First-principles data

When orthorhombic Fe2GeRh5 (Pbam) is calculated with r2SCAN, the elastic shear modulus is 96 GPa and the Young's modulus is 252 GPa.
When triclinic AsCd8Ge4P15Sn4 (P1) is calculated with r2SCANh, the calculated E_g^SOC is 1.46 eV, the theoretical density is 4.77 g/cm^3 and the energy relative to competing phases is 6 meV per atom.
We ran r2SCAN+rVV10 on the (210) surface of MgB4 (Pnma) and found that its surface energy γ is 2.0 J/m².
When a chromium atom occupying an aluminum lattice site (Cr_Al) in tetragonal Al4C2SSe (I-4) is calculated with the study of a defect (r2SCAN, along one configuration coordinate), the FWHM of the defect emission band at 300 K is 0.39 eV and the Huang-Rhys factor of the defect is 7.5.
When monoclinic dimagnesium tricarbide (C2/m) is calculated with r2SCAN, the theoretical density is 2.59 g/cm^3, the energy relative to competing phases is 112 meV per atom and the cohesive energy E_c is 5.14 eV per atom. Measurements on Mg2C3 (C2/m) find a density of 2.58 g/cm³ (β, monoclinic).
We ran r2SCAN on monoclinic FO3TeY (P2_1/m) and found that its net spin moment is 0.0 μB/atom.
We ran r2SCAN+rVV10 on Cu2InGaTe2Se2 (C2) and found that its net spin moment is 0.0 μB/atom.
When a (10-14) slab of rhombohedral MgN2Ti (R-3m) is calculated with r2SCAN, the surface energy γ is 1.2 J/m².
We ran r2SCAN on LiAs (P21/c) and found that its r2SCAN electronic dielectric constant is 11.86.
When trigonal HfSTe (P-3m1) is calculated with r2SCAN+rVV10, the formation energy is -1.4 eV per atom.
When a (011) slab of triclinic I6O18RbTl3 (P-1) is calculated with r2SCAN, the surface energy γ is 0.3 J/m².
When the (001) surface of Hf3FeN (Cmcm) is calculated with r2SCAN, the surface energy γ is 2.2 J/m².
We ran HSE06 on β-zirconium(II) iodide and found that its calculated minimum direct energy gap is 0.76 eV and its calculated E_g^SOC is 0.66 eV. Experiment gives it a band gap of 0.1 eV (β (WTe2 type), approximate, electrical).
We ran DD-r2SCANH with spin-orbit coupling on cubic AgAl5Se8 (F-43m) and found that its E_g^dir − E_g (DD-r2SCANH) is 0.00 eV.
We ran r2SCAN+rVV10 on triclinic Ag8CoHg8Sb7Se16 (P1) and found that its calculated VBM–CBM gap is 0.0 eV.
We ran r2SCAN on the (10-17) surface of Sc4HfN4 (R-3m) and found that its surface energy γ is 1.6 J/m².